Relaxed structures from a DFT study of O on As's site at the coherent twin boundary on (111) in BAs (F-43m); a rotation twin

They can include metastable forms, forms that only their symmetry keeps from distorting, and reference structures, such as a clean host or a free molecule. Many lattices were held, and may come from another functional. Learned potentials proposed many of the starting structures, and made any amorphous part.

A periodic cell with the fault and a point defect at one site (143 As, 144 B and 1 O atoms, charge +1), relaxed in r2SCAN:
288
Lattice="10.1538 -5.8623 0 0 11.7246 0 0 0 33.2042" pbc="T T T"
B 3.411 -0.008 -0.002
B 5.097 2.912 -0.002
B 1.753 2.896 0.053
As 6.791 -0.013 2.045
As 8.502 2.921 2.035
As 6.792 5.849 2.049
As 1.715 8.78 2.049
As 5.106 8.764 2.035
As 8.489 -2.943 2.053
As 0.02 -0.01 2.051
As 3.423 -0.023 2.077
As 5.117 2.909 2.077
As 0.023 5.844 2.053
As 3.403 5.85 2.051
As 1.789 2.875 2.179
B 1.709 -0.986 2.732
B 5.102 -1.026 2.719
B 8.48 -0.988 2.739
B 0.029 1.941 2.747
B 6.825 1.957 2.719
B 1.718 4.867 2.747
B 5.094 4.875 2.732
B 8.482 4.873 2.736
B 0.027 7.804 2.736
B 3.406 7.805 2.736
B 6.794 7.8 2.736
B 3.565 1.851 3.031
O 3.787 1.724 4.492
As 6.762 -3.892 4.804
As 10.131 -3.89 4.808
As 5.06 -0.969 4.775
As 8.452 -0.971 4.808
As 6.755 1.964 4.775
As 10.136 1.952 4.804
As 1.664 4.896 4.808
As 5.1 4.898 4.799
As 8.452 4.887 4.807
As 3.379 7.824 4.808
As 1.693 10.722 4.799
B 4.894 1.083 5.222
B 3.387 -1.95 5.507
B 6.751 -1.932 5.501
B 10.139 -1.946 5.528
B 8.435 0.982 5.501
B 6.767 3.904 5.507
B 10.123 3.9 5.518
B 8.429 6.832 5.521
B 1.683 6.871 5.521
B 5.069 6.87 5.518
B 1.395 0.808 5.626
B 3.383 4.249 5.625
As 4.986 1.029 7.445
As 3.368 -1.945 7.572
As 6.741 -1.933 7.563
As 10.124 -1.937 7.585
As 1.676 0.99 7.603
As 8.429 0.99 7.563
As 3.365 3.915 7.604
As 6.752 3.918 7.572
As 10.131 3.913 7.581
As 1.664 6.858 7.583
As 5.061 6.856 7.581
As 8.43 6.854 7.583
B 6.704 0.037 8.202
B 5.059 -2.914 8.27
B 8.431 -2.912 8.271
B 3.371 0.011 8.255
B 10.121 0.016 8.271
B 5.06 2.937 8.255
B 8.437 2.938 8.271
B 1.654 2.952 8.27
B 3.36 5.905 8.279
B 6.744 5.869 8.275
B 10.104 5.861 8.279
B 1.674 8.811 8.275
As 6.73 0.022 10.324
As 5.058 -2.919 10.361
As 8.437 -2.916 10.363
As 3.369 0.013 10.353
As 10.128 0.013 10.363
As 1.67 2.943 10.367
As 5.057 2.937 10.353
As 8.441 2.941 10.361
As 3.365 5.875 10.371
As 6.749 5.871 10.366
As 10.132 5.873 10.371
As 1.675 8.805 10.366
B 6.745 -1.932 11.044
B 8.43 0.986 11.045
B 8.439 -4.871 11.058
B 3.367 -1.941 11.055
B 10.13 -1.941 11.057
B 1.675 0.986 11.054
B 5.054 0.989 11.051
B 3.368 3.917 11.054
B 6.748 3.916 11.055
B 10.134 3.916 11.059
B 1.668 6.851 11.058
B 5.06 6.852 11.059
As 8.446 -4.876 13.129
As 3.37 -1.944 13.126
As 6.752 -1.939 13.12
As 10.137 -1.946 13.128
As 1.678 0.985 13.127
As 5.061 0.985 13.124
As 8.44 0.983 13.12
As 3.37 3.916 13.127
As 6.752 3.915 13.126
As 10.138 3.916 13.129
As 1.676 6.847 13.129
As 5.061 6.848 13.129
B 6.754 -3.896 13.812
B 10.139 -3.9 13.816
B 5.062 -0.968 13.815
B 8.445 -0.969 13.814
B 3.371 1.961 13.815
B 6.753 1.961 13.815
B 10.135 1.96 13.812
B 1.677 4.892 13.816
B 5.062 4.893 13.816
B 8.445 4.893 13.816
B 3.369 7.825 13.816
B 1.677 10.755 13.816
As 6.759 -3.901 15.888
As 10.144 -3.903 15.89
As 1.682 -0.972 15.89
As 5.067 -0.971 15.89
As 8.451 -0.972 15.889
As 3.375 1.959 15.89
As 6.758 1.959 15.89
As 10.142 1.958 15.888
As 1.682 4.89 15.89
As 5.067 4.89 15.89
As 8.451 4.89 15.89
As 3.374 7.822 15.89
B 5.067 -2.926 16.579
B 8.452 -2.926 16.579
B 3.375 0.004 16.58
B 6.76 0.004 16.58
B 10.144 0.004 16.579
B 1.683 2.935 16.58
B 5.068 2.935 16.58
B 8.451 2.935 16.579
B 3.375 5.867 16.58
B 6.76 5.868 16.579
B 10.144 5.866 16.58
B 1.682 8.798 16.579
As 10.15 -5.861 18.654
As 5.073 -2.929 18.654
As 8.457 -2.929 18.654
As 3.381 0.002 18.654
As 6.765 0.002 18.654
As 10.15 0.002 18.654
As 1.688 2.933 18.654
As 5.073 2.933 18.654
As 8.457 2.933 18.654
As 3.38 5.864 18.654
As 6.765 5.865 18.654
As 1.688 8.795 18.654
B 8.458 -4.884 19.344
B 3.381 -1.953 19.344
B 6.766 -1.953 19.344
B 10.151 -1.953 19.344
B 1.689 0.978 19.344
B 5.074 0.978 19.344
B 8.458 0.978 19.344
B 3.381 3.909 19.344
B 6.766 3.909 19.344
B 10.15 3.909 19.344
B 1.689 6.84 19.344
B 5.074 6.84 19.344
As 8.464 -4.887 21.418
As 3.387 -1.956 21.418
As 6.772 -1.956 21.418
As 1.694 0.975 21.418
As 5.079 0.975 21.418
As 8.464 0.975 21.418
As 0.002 3.906 21.418
As 3.387 3.906 21.418
As 6.771 3.906 21.418
As 1.694 6.837 21.418
As 5.079 6.837 21.418
As 0.002 9.768 21.418
B 6.772 -3.911 22.109
B 1.695 -0.98 22.108
B 5.08 -0.98 22.109
B 8.465 -0.98 22.109
B 0.003 1.951 22.108
B 3.388 1.951 22.108
B 6.772 1.951 22.109
B 1.695 4.883 22.108
B 5.08 4.883 22.108
B 8.465 4.883 22.109
B 0.003 7.814 22.109
B 3.388 7.814 22.109
As 6.778 -3.914 24.181
As 1.701 -0.982 24.181
As 5.086 -0.982 24.182
As 8.47 -0.983 24.181
As 0.008 1.949 24.181
As 3.393 1.949 24.181
As 6.778 1.948 24.182
As 1.701 4.88 24.181
As 5.085 4.88 24.181
As 8.47 4.88 24.181
As 0.008 7.811 24.182
As 3.393 7.811 24.181
B 5.086 -2.937 24.873
B 8.471 -2.937 24.874
B 0.009 -0.006 24.873
B 3.394 -0.006 24.873
B 6.78 -0.007 24.875
B 1.701 2.925 24.873
B 5.086 2.925 24.873
B 8.47 2.925 24.873
B 0.009 5.856 24.874
B 3.393 5.856 24.874
B 6.778 5.856 24.873
B 1.701 8.788 24.873
As 5.091 -2.94 26.968
As 8.477 -2.941 26.969
As 0.015 -0.009 26.969
As 3.4 -0.008 26.968
As 6.786 -0.011 26.971
As 1.707 2.922 26.968
As 5.091 2.921 26.967
As 8.476 2.922 26.968
As 0.016 5.853 26.969
As 3.399 5.853 26.969
As 6.783 5.852 26.968
As 1.707 8.786 26.968
B 6.785 -3.918 27.663
B 1.709 -0.984 27.664
B 5.093 -0.986 27.664
B 8.482 -0.989 27.669
B 0.017 1.945 27.667
B 3.4 1.945 27.665
B 6.785 1.944 27.664
B 1.708 4.875 27.667
B 5.091 4.874 27.664
B 8.476 4.876 27.664
B 0.016 7.807 27.663
B 3.4 7.808 27.664
As 1.714 -0.986 29.735
As 5.098 -0.988 29.734
As 8.489 -0.994 29.743
As 0.022 1.941 29.738
As 3.404 1.942 29.735
As 6.789 1.941 29.734
As 1.714 4.871 29.739
As 5.095 4.87 29.734
As 8.48 4.873 29.733
As 0.02 7.805 29.731
As 3.404 7.806 29.733
As 6.789 7.804 29.731
B 8.482 -4.897 30.423
B 3.406 -1.963 30.426
B 6.792 -1.968 30.423
B 1.715 0.968 30.433
B 5.097 0.966 30.426
B 8.484 0.964 30.423
B 0.033 3.889 30.444
B 3.404 3.893 30.432
B 6.788 3.894 30.426
B 1.713 6.828 30.423
B 5.096 6.824 30.419
B 0.023 9.761 30.419
As 8.484 -4.899 32.494
As 3.411 -1.964 32.5
As 6.796 -1.969 32.493
As 1.723 0.964 32.511
As 5.1 0.964 32.499
As 8.488 0.961 32.493
As 0.046 3.881 32.531
As 3.411 3.888 32.511
As 6.791 3.89 32.5
As 1.715 6.826 32.494
As 5.099 6.821 32.488
As 0.026 9.76 32.488
B 8.49 -2.946 33.189
B 0.024 -0.011 33.184
B 6.794 -0.015 33.181
B 8.493 2.919 33.175
B 0.027 5.845 33.189
B 3.406 5.847 33.184
B 6.791 5.847 33.182
B 1.716 8.783 33.182
B 5.103 8.772 33.176

A periodic cell with the fault and a point defect at one site (143 As, 144 B and 1 O atoms, charge +1), relaxed in r2SCAN:
288
Lattice="10.1538 -5.8623 0 0 11.7246 0 0 0 33.2042" pbc="T T T"
As 5.083 -2.929 2.055
As 8.467 -2.929 2.055
As 0.005 0.003 2.054
As 3.39 0.003 2.054
As 6.775 0.003 2.055
As 1.698 2.934 2.054
As 5.082 2.934 2.054
As 8.467 2.934 2.055
As 0.006 5.866 2.055
As 3.39 5.865 2.055
As 6.775 5.865 2.055
As 1.698 8.797 2.055
B 6.777 -3.905 2.747
B 1.699 -0.973 2.745
B 5.083 -0.974 2.745
B 8.469 -0.974 2.746
B 0.007 1.957 2.745
B 3.391 1.957 2.745
B 6.776 1.957 2.746
B 1.699 4.888 2.745
B 5.083 4.888 2.745
B 8.468 4.889 2.746
B 0.007 7.821 2.747
B 3.391 7.82 2.746
As 6.782 -3.903 4.822
As 1.703 -0.97 4.819
As 5.088 -0.97 4.819
As 8.473 -0.971 4.819
As 0.012 1.96 4.819
As 3.396 1.96 4.819
As 6.78 1.96 4.819
As 1.704 4.891 4.819
As 5.087 4.891 4.819
As 8.473 4.892 4.82
As 0.011 7.824 4.821
As 3.396 7.824 4.819
B 8.477 -4.879 5.514
B 3.396 -1.945 5.51
B 6.782 -1.947 5.509
B 1.705 0.984 5.512
B 5.088 0.984 5.511
B 8.474 0.984 5.51
B 0.013 3.914 5.51
B 3.396 3.914 5.511
B 6.781 3.915 5.51
B 1.705 6.846 5.509
B 5.089 6.846 5.51
B 0.013 9.781 5.514
As 8.483 -4.876 7.588
As 3.399 -1.942 7.583
As 6.785 -1.943 7.58
As 1.711 0.988 7.586
As 5.092 0.987 7.584
As 8.478 0.987 7.581
As 0.018 3.915 7.583
As 3.4 3.917 7.584
As 6.785 3.918 7.582
As 1.71 6.848 7.58
As 5.093 6.849 7.581
As 0.018 9.785 7.588
B 5.092 -2.918 8.269
B 8.477 -2.92 8.273
B 0.028 0.017 8.293
B 3.4 0.013 8.282
B 6.784 0.012 8.275
B 1.711 2.939 8.283
B 5.093 2.941 8.276
B 8.48 2.943 8.272
B 0.018 5.87 8.269
B 3.402 5.87 8.275
B 6.788 5.873 8.272
B 1.709 8.802 8.273
As 5.096 -2.914 10.359
As 8.481 -2.919 10.366
As 0.044 0.026 10.402
As 3.408 0.019 10.382
As 6.788 0.017 10.371
As 1.72 2.943 10.382
As 5.097 2.943 10.371
As 8.485 2.947 10.364
As 0.023 5.871 10.359
As 3.408 5.871 10.371
As 6.794 5.876 10.364
As 1.713 8.805 10.366
B 8.487 -4.871 11.065
B 3.403 -1.94 11.061
B 6.787 -1.94 11.059
B 1.75 1.011 11.134
B 5.094 0.995 11.078
B 8.49 0.988 11.051
B 0.021 3.918 11.061
B 3.408 3.915 11.079
B 6.791 3.921 11.059
B 1.713 6.849 11.059
B 5.1 6.86 11.052
B 0.024 9.787 11.065
As 8.486 -4.875 13.13
As 3.4 -1.943 13.128
As 6.79 -1.941 13.126
As 8.5 0.987 13.111
As 0.017 3.917 13.128
As 6.789 3.92 13.122
As 1.713 6.852 13.125
As 5.104 6.868 13.112
As 0.021 9.788 13.13
As 5.115 0.998 13.153
As 3.421 3.931 13.154
As 1.786 1.032 13.255
B 6.791 -3.892 13.813
B 1.715 -0.96 13.823
B 5.091 -0.968 13.809
B 8.479 -0.965 13.813
B 0.026 1.967 13.823
B 6.822 1.951 13.796
B 1.706 4.894 13.809
B 5.1 4.934 13.796
B 8.477 4.895 13.816
B 0.024 7.828 13.813
B 3.403 7.826 13.813
B 3.561 2.057 14.105
O 3.783 2.184 15.566
As 10.129 -3.927 15.884
As 5.098 -0.99 15.876
As 8.45 -0.978 15.884
As 6.752 1.944 15.851
As 10.134 1.956 15.881
As 1.691 4.91 15.876
As 5.058 4.877 15.851
As 8.45 4.879 15.885
As 3.376 7.809 15.883
As 6.759 7.8 15.88
As 1.663 10.737 15.884
B 4.889 2.824 16.298
B 8.427 -2.923 16.597
B 6.765 0.004 16.584
B 10.121 0.008 16.595
B 8.432 2.926 16.577
B 6.749 5.841 16.577
B 3.385 5.858 16.584
B 10.137 5.853 16.605
B 1.681 8.761 16.598
B 5.066 8.762 16.595
B 3.381 -0.339 16.699
B 1.396 3.098 16.699
As 4.984 2.878 18.521
As 8.427 2.917 18.641
As 6.739 5.84 18.641
As 8.429 -2.946 18.661
As 3.363 -0.008 18.681
As 6.751 -0.01 18.651
As 10.129 -0.006 18.659
As 1.674 2.917 18.681
As 10.122 5.844 18.664
As 3.366 5.852 18.65
As 1.663 8.773 18.661
As 5.059 8.776 18.659
B 1.652 0.954 19.347
B 5.058 0.97 19.331
B 8.435 0.97 19.348
B 3.368 3.896 19.331
B 6.702 3.87 19.279
B 10.12 3.889 19.347
B 5.057 6.82 19.348
B 8.428 6.82 19.347
B 6.742 -1.962 19.351
B 10.102 -1.954 19.355
B 1.672 6.82 19.351
B 3.358 9.726 19.355
As 6.747 -1.965 21.421
As 10.131 -1.966 21.426
As 1.67 0.964 21.423
As 5.055 0.968 21.408
As 8.439 0.967 21.418
As 3.366 3.894 21.409
As 6.726 3.883 21.378
As 10.127 3.893 21.417
As 1.672 6.825 21.421
As 5.057 6.825 21.418
As 8.435 6.824 21.417
As 3.363 9.757 21.427
B 10.128 -3.923 22.107
B 5.055 -0.985 22.106
B 8.436 -0.985 22.109
B 3.365 1.943 22.104
B 6.744 1.943 22.1
B 10.132 1.941 22.109
B 1.674 4.87 22.106
B 5.055 4.869 22.1
B 8.426 4.865 22.088
B 3.365 7.799 22.109
B 6.747 7.804 22.109
B 1.667 10.733 22.107
As 10.136 -3.92 24.18
As 5.059 -0.985 24.179
As 8.445 -0.987 24.181
As 3.368 1.944 24.178
As 6.75 1.945 24.175
As 10.136 1.944 24.18
As 1.677 4.873 24.179
As 5.06 4.873 24.175
As 8.436 4.87 24.168
As 3.368 7.806 24.181
As 6.752 7.806 24.18
As 1.674 10.737 24.18
B 8.445 -2.941 24.87
B 3.367 -0.009 24.869
B 6.752 -0.008 24.868
B 10.139 -0.01 24.87
B 1.676 2.92 24.869
B 5.06 2.921 24.869
B 8.443 2.92 24.867
B 10.132 5.85 24.863
B 3.369 5.851 24.868
B 6.751 5.851 24.867
B 1.676 8.783 24.87
B 5.061 8.785 24.87
As 8.45 -2.938 26.965
As 3.373 -0.007 26.965
As 6.758 -0.006 26.964
As 10.143 -0.007 26.965
As 1.681 2.923 26.965
As 5.066 2.924 26.965
As 8.45 2.924 26.963
As 3.374 5.855 26.964
As 6.758 5.854 26.963
As 10.14 5.854 26.962
As 1.681 8.786 26.965
As 5.066 8.787 26.965
B 10.143 -3.916 27.658
B 5.067 -0.983 27.659
B 8.452 -0.983 27.659
B 3.375 1.948 27.66
B 6.759 1.948 27.659
B 10.143 1.948 27.659
B 1.683 4.878 27.659
B 5.067 4.879 27.659
B 8.45 4.878 27.659
B 3.375 7.81 27.659
B 6.759 7.809 27.659
B 1.681 10.741 27.658
As 10.148 -3.913 29.73
As 5.071 -0.981 29.73
As 8.456 -0.981 29.731
As 3.379 1.95 29.731
As 6.764 1.95 29.73
As 10.148 1.95 29.73
As 1.687 4.881 29.73
As 5.071 4.881 29.73
As 8.456 4.881 29.73
As 3.379 7.812 29.73
As 6.764 7.812 29.73
As 1.686 10.744 29.73
B 6.765 -1.957 30.42
B 10.149 -1.958 30.42
B 1.688 0.974 30.42
B 5.073 0.974 30.42
B 8.457 0.974 30.42
B 3.38 3.905 30.42
B 6.765 3.905 30.42
B 10.149 3.905 30.42
B 1.688 6.836 30.42
B 5.073 6.836 30.42
B 8.457 6.836 30.42
B 3.38 9.767 30.42
As 8.461 -4.886 32.494
As 3.385 -1.955 32.494
As 6.769 -1.955 32.494
As 1.692 0.976 32.494
As 5.077 0.976 32.494
As 8.461 0.977 32.495
As 0 3.908 32.494
As 3.385 3.908 32.494
As 6.769 3.908 32.494
As 1.692 6.839 32.494
As 5.077 6.839 32.495
As 0 9.77 32.494
B 5.078 -2.931 33.185
B 8.463 -2.931 33.185
B 0.001 0 33.185
B 3.386 0 33.184
B 6.77 0 33.185
B 1.693 2.931 33.184
B 5.078 2.931 33.185
B 8.463 2.931 33.185
B 0.001 5.863 33.185
B 3.386 5.862 33.185
B 6.77 5.862 33.185
B 1.693 8.794 33.185

A periodic cell with the fault and a point defect at one site (143 As, 144 B and 1 O atoms, charge +1), relaxed in r2SCAN:
288
Lattice="10.1538 -5.8623 0 0 11.7246 0 0 0 33.2042" pbc="T T T"
As 5.075 -2.931 2.045
As 8.459 -2.929 2.043
As 0 0 2.043
As 3.387 0 2.043
As 6.769 0 2.045
As 1.694 2.934 2.043
As 5.078 2.932 2.045
As 8.46 2.928 2.043
As 0 5.861 2.045
As 3.384 5.862 2.045
As 6.766 5.863 2.043
As 1.693 8.791 2.043
B 6.769 -3.908 2.732
B 1.695 -0.978 2.725
B 5.079 -0.977 2.738
B 8.461 -0.975 2.738
B 0 1.957 2.725
B 3.384 1.954 2.732
B 6.768 1.952 2.738
B 1.693 4.887 2.738
B 5.075 4.885 2.738
B 8.459 4.884 2.725
B 0 7.817 2.732
B 3.386 7.815 2.738
As 6.762 -3.904 4.806
As 1.699 -0.981 4.797
As 5.08 -0.978 4.811
As 8.461 -0.974 4.811
As 0 1.963 4.797
As 3.392 1.959 4.806
As 6.767 1.952 4.811
As 1.693 4.888 4.811
As 5.074 4.885 4.811
As 8.454 4.881 4.797
As 0 7.808 4.806
As 3.386 7.814 4.811
B 8.463 -4.886 5.46
B 3.39 -1.957 5.499
B 6.773 -1.954 5.509
B 1.69 0.976 5.461
B 5.075 0.974 5.509
B 8.459 0.98 5.509
B 0 3.914 5.499
B 3.381 3.909 5.509
B 6.764 3.905 5.499
B 1.694 6.843 5.509
B 5.079 6.836 5.509
B 0 9.773 5.46
As 8.439 -4.872 7.561
As 3.391 -1.958 7.568
As 6.774 -1.955 7.583
As 1.715 0.991 7.561
As 5.073 0.973 7.583
As 8.46 0.982 7.583
As 0 3.916 7.569
As 3.379 3.907 7.583
As 6.763 3.905 7.568
As 1.694 6.845 7.583
As 5.081 6.836 7.583
As 0 9.745 7.561
B 0 0 7.886
B 5.083 -2.934 8.274
B 8.479 -2.929 8.272
B 3.378 -0.016 8.272
B 6.769 0 8.275
B 1.675 2.934 8.272
B 5.071 2.928 8.274
B 8.451 2.946 8.272
B 6.776 5.846 8.272
B 0 5.869 8.274
B 3.385 5.863 8.275
B 1.703 8.808 8.272
As 8.533 -3.006 10.366
As 5.091 -2.938 10.366
As 3.283 -0.024 10.365
As 6.769 0.001 10.365
As 1.621 2.856 10.366
As 5.063 2.924 10.365
As 8.491 3.031 10.366
As 6.87 5.838 10.366
As 0 5.878 10.366
As 3.385 5.863 10.365
As 1.663 8.894 10.366
O 10.152 -5.862 10.795
B 8.726 -5.039 11.088
B 3.395 -1.96 11.062
B 6.803 -1.996 11.065
B 1.428 0.825 11.088
B 5.023 0.969 11.065
B 8.481 1.028 11.065
B 0 3.921 11.062
B 3.351 3.866 11.065
B 6.758 3.902 11.062
B 5.131 6.832 11.065
B 1.672 6.891 11.065
B -0.001 10.077 11.088
As 3.384 -1.953 13.135
As 6.778 -1.96 13.129
As 5.068 0.973 13.129
As 8.463 0.988 13.129
As 0 3.908 13.135
As 3.376 3.903 13.129
As 6.77 3.909 13.135
As 5.087 6.836 13.129
As 1.691 6.851 13.129
As 8.492 -4.902 13.154
As 1.662 0.96 13.153
As 0 9.807 13.154
B 6.78 -3.914 13.809
B 5.079 -0.981 13.817
B 8.464 -0.973 13.818
B 3.374 1.949 13.808
B 6.765 1.955 13.818
B 1.689 4.89 13.817
B 5.075 4.881 13.817
B 0 7.829 13.809
B 3.389 7.817 13.817
B 1.696 -0.979 13.856
B 0 1.959 13.856
B 8.458 4.884 13.856
As 6.777 -3.912 15.89
As 1.697 -0.979 15.916
As 5.08 -0.978 15.892
As 8.462 -0.974 15.893
As 0 1.959 15.916
As 3.377 1.95 15.89
As 6.767 1.954 15.893
As 1.692 4.889 15.892
As 5.075 4.884 15.892
As 8.457 4.884 15.916
As 0 7.826 15.89
As 3.388 7.816 15.892
B 5.081 -2.933 16.578
B 8.46 -2.927 16.589
B 0 0 16.595
B 3.388 0 16.589
B 6.769 0.001 16.583
B 1.694 2.935 16.589
B 5.073 2.929 16.578
B 8.459 2.929 16.589
B 0 5.867 16.578
B 3.385 5.863 16.582
B 6.766 5.862 16.589
B 1.695 8.791 16.589
As 5.079 -2.932 18.654
As 8.459 -2.929 18.66
As 0 0 18.664
As 3.387 0.001 18.66
As 6.769 0 18.657
As 1.694 2.934 18.66
As 5.075 2.93 18.654
As 8.461 2.929 18.66
As 0 5.865 18.654
As 3.385 5.863 18.656
As 6.766 5.863 18.66
As 1.693 8.791 18.66
B 8.46 -4.884 19.348
B 3.386 -1.954 19.345
B 6.768 -1.953 19.347
B 1.694 0.978 19.348
B 5.078 0.978 19.347
B 8.461 0.976 19.347
B 0 3.91 19.345
B 3.385 3.909 19.347
B 6.768 3.908 19.345
B 1.692 6.838 19.347
B 5.075 6.84 19.347
B 0 9.769 19.348
As 8.46 -4.885 21.419
As 3.385 -1.955 21.418
As 6.768 -1.954 21.419
As 1.693 0.978 21.419
As 5.077 0.978 21.419
As 8.461 0.976 21.419
As 0 3.909 21.418
As 3.385 3.909 21.419
As 6.768 3.908 21.418
As 1.692 6.838 21.419
As 5.076 6.84 21.419
As 0 9.77 21.419
B 6.768 -3.908 22.108
B 1.692 -0.977 22.107
B 5.076 -0.977 22.108
B 8.461 -0.978 22.108
B -0.001 1.955 22.107
B 3.385 1.954 22.108
B 6.769 1.954 22.108
B 1.692 4.885 22.108
B 5.077 4.886 22.108
B 8.461 4.885 22.107
B 0 7.816 22.108
B 3.384 7.816 22.108
As 6.768 -3.908 24.178
As 1.692 -0.977 24.178
As 5.076 -0.977 24.178
As 8.461 -0.977 24.178
As -0.001 1.954 24.178
As 3.384 1.954 24.178
As 6.769 1.954 24.178
As 1.692 4.885 24.178
As 5.076 4.885 24.178
As 8.461 4.885 24.178
As -0.001 7.816 24.178
As 3.384 7.816 24.178
B 5.076 -2.931 24.869
B 8.461 -2.931 24.869
B -0.001 0 24.868
B 3.384 0 24.869
B 6.768 0 24.869
B 1.692 2.931 24.869
B 5.076 2.931 24.869
B 8.461 2.931 24.868
B -0.001 5.862 24.869
B 3.384 5.862 24.869
B 6.769 5.862 24.869
B 1.691 8.793 24.869
As 5.076 -2.932 26.962
As 8.461 -2.932 26.962
As -0.001 0 26.962
As 3.384 0 26.962
As 6.768 0 26.962
As 1.691 2.931 26.962
As 5.076 2.931 26.962
As 8.461 2.931 26.962
As -0.001 5.862 26.962
As 3.384 5.862 26.962
As 6.768 5.862 26.962
As 1.691 8.793 26.962
B 6.769 -3.909 27.657
B 1.692 -0.977 27.657
B 5.076 -0.977 27.656
B 8.461 -0.977 27.656
B -0.001 1.954 27.656
B 3.384 1.954 27.657
B 6.769 1.954 27.656
B 1.692 4.885 27.657
B 5.076 4.885 27.656
B 8.461 4.885 27.657
B -0.001 7.816 27.656
B 3.384 7.816 27.656
As 6.768 -3.909 29.725
As 1.692 -0.978 29.725
As 5.076 -0.977 29.725
As 8.461 -0.978 29.725
As -0.001 1.954 29.725
As 3.384 1.954 29.725
As 6.768 1.954 29.725
As 1.691 4.885 29.725
As 5.076 4.885 29.725
As 8.46 4.885 29.725
As -0.001 7.816 29.725
As 3.384 7.816 29.725
B 8.461 -4.886 30.414
B 3.384 -1.955 30.414
B 6.768 -1.954 30.414
B 1.692 0.977 30.414
B 5.076 0.977 30.414
B 8.461 0.976 30.414
B -0.001 3.908 30.414
B 3.384 3.908 30.414
B 6.768 3.908 30.414
B 1.692 6.839 30.414
B 5.076 6.839 30.414
B -0.001 9.77 30.414
As 8.46 -4.885 32.486
As 3.384 -1.955 32.486
As 6.768 -1.954 32.486
As 1.692 0.977 32.486
As 5.077 0.977 32.486
As 8.461 0.976 32.486
As -0.001 3.908 32.486
As 3.385 3.908 32.486
As 6.768 3.908 32.486
As 1.692 6.838 32.486
As 5.076 6.839 32.486
As 0 9.77 32.486
B 5.077 -2.932 33.176
B 8.46 -2.93 33.175
B 0 0 33.175
B 3.385 0 33.175
B 6.769 0 33.177
B 1.693 2.932 33.175
B 5.076 2.931 33.177
B 8.461 2.93 33.175
B 0 5.863 33.176
B 3.384 5.862 33.177
B 6.768 5.862 33.175
B 1.692 8.792 33.175
